Computed values

Formula  Symmetry  Functional  Average electron effective mass [m_0]
InSc2AlS6  R3  PBEsol  0.67